Simulation summary

Task: estimate the r2SCAN result for Zr3Au2Al (100) in Fd-3m (terminated by a half layer of Zr over 2 Au and, on the other side, terminated by a half layer of Zr over 4 Zr).
Answer: average surface energy 1.85 J/m2 and half the trace of the mean surface stress tensor (tensile positive) 1.6 N/m

Q: What does r2SCAN give for CrN (10-11) in P63/mmc (terminated by Cr over CrN and, on the other side, terminated by CrN over N)?
A: The average surface energy is 2.07 J/m2 and the half the trace of the mean surface stress tensor (tensile positive) is 1.5 N/m.

Q: What does r2SCAN give for Ti5GeSb2 (110) in I4/mcm (terminated by 2 Ti over Sb and, on the other side, terminated by Ti2Sb2 over 2 Ti)?
A: The average surface energy is 1.70 J/m2 and the half the trace of the mean surface stress tensor (tensile positive) is 1.9 N/m.

Task: estimate the r2SCAN+rVV10 result for TaRuSe4 (001) in Pmn21 (terminated by 2 Se over 2 Se and Ta2Ru2 and, on the other side, terminated by 2 Se over Se).
Answer: average surface energy 0.19 J/m2, work of cleavage 23.6 meV/Å^2 and half the trace of the mean surface stress tensor (tensile positive) 0.3 N/m

Task: estimate the r2SCAN+U result for the (100) surface of Ba2CoWO6 in Fm-3m (ending in CoWO4 over O and, on the other side, ending in O over 2 Ba).
Answer: average surface energy 1.21 J/m2, position of filled surface states above the valence band edge 0.72 eV and half the trace of the mean surface stress tensor (tensile positive) 1.9 N/m

Task: estimate the r2SCAN result for Ta2GaC (10-11) in R3m (terminated by Ta over C and, on the other side, terminated by Ta over Ga).
Answer: average surface energy 2.81 J/m2 and half the trace of the mean surface stress tensor (tensile positive) 1.6 N/m

Q: What does r2SCAN give for Zr2Sb (110) in I4/mmm (terminated by Zr over ZrSb and, on the other side, terminated by ZrSb over Zr)?
A: The average surface energy is 1.39 J/m2 and the half the trace of the mean surface stress tensor (tensile positive) is 2.3 N/m.

Task: estimate the r2SCAN result for CuZn2AlSe4 (110) in I-42m (terminated by Zn2Se2 over CuAlSe2 and, on the other side, terminated by CuAlSe2 over Zn2Se2).
Answer: average surface energy 0.47 J/m2 and half the trace of the mean surface stress tensor (tensile positive) 0.4 N/m

Q: What does r2SCAN+rVV10 give for Tl2Te3 (001) in C2/c (terminated by Te over Tl and, on the other side, terminated by Te over Te and Tl)?
A: The average surface energy is 0.32 J/m2 and the half the trace of the mean surface stress tensor (tensile positive) is 0.3 N/m.

Q: What does r2SCAN give for La2NiPd3Ga2 (10-10) in P3m1 (terminated by a half layer of Ga over LaNiPd and, on the other side, terminated by a half layer of Ga over LaPd2)?
A: The average surface energy is 1.30 J/m2 and the half the trace of the mean surface stress tensor (tensile positive) is 1.2 N/m.

Task: estimate the r2SCAN result for the (001) surface of LaPt2In7 in I4/mmm (ending in 2 In over Pt and, on the other side, ending in LaIn over 2 In).
Answer: average surface energy 0.80 J/m2 and half the trace of the mean surface stress tensor (tensile positive) 1.4 N/m

Task: estimate the r2SCAN result for Heusler Ni2MnSb (100) in Fm-3m (terminated by 2 Ni over MnSb and, on the other side, terminated by MnSb over 2 Ni).
Answer: average surface energy 1.41 J/m2 and half the trace of the mean surface stress tensor (tensile positive) 1.7 N/m

Q: What does r2SCAN give for Mg2SnGeP4 (001) in I-4 (terminated by a half layer of P over MgGe and, on the other side, terminated by a half layer of P over MgSn)?
A: The average surface energy is 0.91 J/m2, the position of filled surface states above the valence band edge is 0.63 eV, the empty surface state depth below EC is 0.75 eV and the half the trace of the mean surface stress tensor (tensile positive) is 1.1 N/m.

Task: estimate the r2SCAN+rVV10 result for the (111) surface of CaAuBi in F-43m (ending in Bi over Au and, on the other side, ending in Ca over Au).
Answer: average surface energy 1.08 J/m2 and half the trace of the mean surface stress tensor (tensile positive) 0.7 N/m

Task: estimate the r2SCAN result for TaFeRu2 (100) in Fm-3m (terminated by TaFe over 2 Ru and, on the other side, terminated by 2 Ru over TaFe).
Answer: average surface energy 3.18 J/m2 and half the trace of the mean surface stress tensor (tensile positive) 3.1 N/m

Task: estimate the r2SCAN result for Co9Si4B2 (001) in I-42m (terminated by CoB (out of CoB2) over 2 Si and, on the other side, terminated by B (out of CoB2) over 2 Si).
Answer: average surface energy 2.14 J/m2 and half the trace of the mean surface stress tensor (tensile positive) 1.0 N/m

Task: estimate the r2SCAN+rVV10 result for La3ZnO (110) in Imma (terminated by La over LaZn and, on the other side, terminated by O over La).
Answer: average surface energy 1.10 J/m2 and half the trace of the mean surface stress tensor (tensile positive) 0.5 N/m

Task: estimate the r2SCAN result for Cu2Ga2Se3S (11-1) in C2 (terminated by CuGaSeS over GaSe2 and, on the other side, terminated by Cu over GaSe2).
Answer: average surface energy 0.45 J/m2 and half the trace of the mean surface stress tensor (tensile positive) 0.5 N/m

Q: What does r2SCAN give for antiperovskite Fe3RhN (110) (terminated by a half layer of Fe over FeRhN)?
A: The average surface energy is 2.12 J/m2 and the half the trace of the mean surface stress tensor (tensile positive) is 0.3 N/m.

Q: What does r2SCAN give for Y4PdGa12 (111) in Im-3m (terminated by Pd over 3 Ga and, on the other side, terminated by 3 Ga over Y4Ga6)?
A: The average surface energy is 1.14 J/m2 and the half the trace of the mean surface stress tensor (tensile positive) is 2.1 N/m.

Task: estimate the r2SCAN result for Ti4Ir2O (111) in Fd-3m (terminated by Ti3O over Ir and, on the other side, terminated by Ir over 3 Ti).
Answer: average surface energy 2.30 J/m2 and half the trace of the mean surface stress tensor (tensile positive) 2.5 N/m

Q: What does r2SCAN give for the (010) surface of TiV7O12 in P1 (ending in 2 O over 2 O, 2 V and Ti and, on the other side, ending in 2 O over 2 V, 2 V, 2 O and O)?
A: The average surface energy is 1.67 J/m2 and the half the trace of the mean surface stress tensor (tensile positive) is 1.1 N/m.

Q: What does r2SCAN give for the (100) surface of Fe9Co7 in Pm-3m (ending in 4 Co over 4 Fe and, on the other side, ending in 4 Fe over FeCo3)?
A: The average surface energy is 3.02 J/m2 and the half the trace of the mean surface stress tensor (tensile positive) is 2.7 N/m.

Q: What does r2SCAN give for Ti5NbO12 (11-1) in C2/m (terminated by 3 O over 3 Ti and, on the other side, terminated by 3 O over Ti2Nb)?
A: The average surface energy is 0.96 J/m2 and the half the trace of the mean surface stress tensor (tensile positive) is 0.3 N/m.

Task: estimate the r2SCAN result for YCoC (001) in P42/mmc (terminated by Y over CoC and, on the other side, terminated by CoC over Y).
Answer: average surface energy 2.24 J/m2 and half the trace of the mean surface stress tensor (tensile positive) 0.6 N/m

Q: What does r2SCAN give for Dy2NiSn6 (001) in Cmmm (terminated by Dy2Sn2 over NiSn4 and, on the other side, terminated by NiSn4 over Dy2Sn2)?
A: The average surface energy is 1.08 J/m2 and the half the trace of the mean surface stress tensor (tensile positive) is 1.0 N/m.

Q: What does r2SCAN give for the (001) surface of MgV6O15 in Cm (ending in half a plane of O over VO and, on the other side, ending in half a plane of O over 2 O)?
A: The average surface energy is 0.56 J/m2 and the half the trace of the mean surface stress tensor (tensile positive) is -0.3 N/m.

Q: What does r2SCAN give for BaCuSn2 (010) in Cmcm (terminated by Cu over 2 Sn and, on the other side, terminated by Ba over Sn)?
A: The average surface energy is 0.78 J/m2 and the half the trace of the mean surface stress tensor (tensile positive) is 0.1 N/m.

Q: What does r2SCAN give for the (1-13) surface of Nb3S5 in P1 (ending in 3 S (out of 5 S) over 5 Nb and, on the other side, ending in 2 S (out of 5 S) over NbS5)?
A: The average surface energy is 1.13 J/m2 and the half the trace of the mean surface stress tensor (tensile positive) is 0.6 N/m.

Q: What does r2SCAN+U give for cubic RbNiF3 (100) (terminated by RbF over NiF2 and, on the other side, terminated by NiF2 over RbF)?
A: The average surface energy is 0.56 J/m2, the position of filled surface states above the valence band edge is 0.16 eV, the empty surface state depth below EC is 0.51 eV and the half the trace of the mean surface stress tensor (tensile positive) is 1.2 N/m.

Task: estimate the r2SCAN+rVV10 result for Ba8Pt3P (10-17) in R-3m (terminated by 2 Ba over 2 Ba and, on the other side, terminated by 2 Ba over PtP and 2 Ba).
Answer: average surface energy 0.43 J/m2 and half the trace of the mean surface stress tensor (tensile positive) 0.1 N/m

Task: estimate the r2SCAN result for Zr2V2C3 (100) in C2/m (terminated by C over Zr and, on the other side, terminated by Zr over V).
Answer: average surface energy 3.20 J/m2 and half the trace of the mean surface stress tensor (tensile positive) -0.9 N/m